* ZrNbTe4 in C2/m, (100) surface: rev-vdW-DF2 work function φ 4.89 eV
* (101)-oriented LiPdIn4 surface in I4/mcm, no. 140: r2SCAN+rVV10 work function φ 3.79 eV
* Hf6ON in R-3, (2-1-13) surface: r²SCAN work function φ 3.91 eV
* (10-14)-oriented LiY3Zn2 surface in P-3m1, no. 164: r²SCAN work function φ 3.50 eV
* (012)-oriented MoRhSi surface in Pnma, no. 62: r²SCAN work function φ 4.54 eV
* ZrBi2 in Pnnm, (051) surface: r²SCAN work function φ 4.23 eV
* (103)-oriented Fe4CoSi surface in P4/mmm, no. 123: r²SCAN work function φ 4.75 eV
* W7Mo in R-3m, (01-15) surface: GGA-PBEsol work function φ 4.34 eV
* Pd5TlS in P4/mmm, (111) surface: r²SCAN work function φ 4.82 eV
* (111)-oriented C49 titanium digermanide surface: r²SCAN work function φ 4.37 eV
* MgPd5Sb in P4/mmm, (111) surface: r²SCAN work function φ 4.63 eV
* (131)-oriented Fe5B6 surface in Cmmm, no. 65: r2SCAN+rVV10 work function φ 5.05 eV
* (11-20)-oriented LiWO3 surface in R3c, no. 161: r²SCAN work function φ 4.17 eV
* (301)-oriented Pr3Si2 surface in P4/mbm, no. 127: r²SCAN work function φ 3.01 eV
* (213)-oriented Sc4Ir3Zn surface in I4/mmm, no. 139: r²SCAN work function φ 3.37 eV
* (100)-oriented cubic Laves phase ScAl2 surface: r2SCAN+rVV10 work function φ 3.67 eV
* PtGe2 in Pnnm, (110) surface: GGA-PBEsol work function φ 4.39 eV
* (131)-oriented Th3RuTe2 surface in C2/m, no. 12: r2SCAN+rVV10 work function φ 3.39 eV
* (103)-oriented Ta3Tc surface in P4/mmm, no. 123: r²SCAN work function φ 4.38 eV
* (11-20)-oriented Sr4CoO6 surface in R-3c, no. 167, spin-unpolarized: r2SCAN+rVV10 work function φ 3.19 eV
* (110)-oriented A15 Mo3Sn surface: GGA-PBEsol work function φ 4.53 eV
* (118)-oriented HfGa2 surface in I41/amd, no. 141: r²SCAN work function φ 4.23 eV
* BaPd3Sn in Imma, (011) surface: r²SCAN work function φ 3.67 eV
* (10-10)-oriented Li4Ag4In surface in P-3m1, no. 164: r²SCAN work function φ 3.18 eV